When AsNdTe in No. 62 is calculated with r2SCAN+rVV10 (remark: 4f moments left out), the magnetic moment is 0.0 μB/atom.
We ran HSE06 on Al3As4Ga in No. 217 and found that its calculated lowest direct bandgap is 2.08 eV. As measured, Ga0.25Al0.75As (alloy, F-43m) has a smallest direct gap of 2.42 eV (300 K, Schottky barrier photoresponse).
When wolframite-type manganese(II) molybdate in No. 13 is calculated with r2SCAN, the maximum local magnetic moment is 3.96 μB, the saturation magnetization is 0.00 T and the FM stabilisation energy against the most favourable competing order is -35 meV per magnetic atom.
We ran r2SCANh on Be8Sn7SiAs16 in I-4 and found that its mean atomic volume is 22 A^3/atom.
When Cd3In3Zr2 in No. 47 is calculated with r2SCAN, the mean atomic volume is 21 A^3/atom.
We ran r2SCAN on the bromine interstitial in Cd5HgO6 in No. 12 and found that its interstitial bromine binding energy is -3.93 eV, its volume change on inserting one Br atom is 44.9 Å^3 and its change in total magnetic moment of the cell on adding one Br atom is 0.00 μB.
When Ge3LaTi in No. 194 is calculated with r2SCAN, the mean atomic volume is 20 A^3/atom.
We ran r2SCAN+DMFT at 600 K with a fixed double counting, paramagnetic on Mn2Zr in No. 194 (double counting: fixed, kelvin: 600) and found that its paramagnetic DMFT band gap is 0.0 eV, its largest long-lived local moment along one axis in paramagnetic DMFT is 1.38 μB and its highest DMFT-calculated instantaneous local moment along the quantization axis is 2.52 μB.
When the (114) surface of Li3DyPd8Sn4 in P4/mmm is calculated with r2SCAN, the WF is 3.9 eV.
When Y16Bi15MnO48 in P1 is calculated with r2SCAN, the mean atomic volume is 16 A^3/atom.
When Li3Pt3As2 in Cmcm is calculated with r2SCAN, the density is 10.30 g cm⁻³, the formation energy with respect to competing phases is 58 meV per atom, the cohesive energy of the solid is 4.07 eV per atom and the DOS(EF) is 0.23 per eV per atom.
We ran r2SCAN+U on a neutral missing iron atom in Fe6LaMo6O36Sr11 in No. 1 (μ_Fe at the Fe-rich limit) and found that its defect formation enthalpy ΔHf is 1.9 eV.